Calculated properties

We ran GFN1-xTB (tight binding) on Ti₃O₅ (titanium oxide) [C2/m, monoclinic] (+1% biaxial strain in the (100) plane, other dimensions held) and found that its mean density of states in a window of roughly ±0.4 eV centred on EF is 0.900 states/eV per atom, its ΔE vs. the undeformed cell is 2.749 meV per atom and its average in-plane stress (tensile positive) is 3.019 GPa. We ran PBEsol on Hf₂Ti₂AlN₃ (hafnium titanium aluminum nitride) [P3̄m1, trigonal] and found that its mean density of states in a window of roughly ±0.4 eV centred on EF is 0.290 states/eV per atom. When BaSrHf₂O₆ (barium strontium hafnium oxide) [P4/mmm, tetragonal] is calculated with PBE, the calculated direct band gap is 3.807 eV. When V2WMoS8 [P-6m2] is calculated with rev-vdW-DF2, the mean density of states in a window of roughly ±0.4 eV centred on EF is 0.321 states/eV per atom, the spin polarization around the Fermi energy is -15.81 % and the highest spin moment of any atom is 0.649 Bohr magnetons.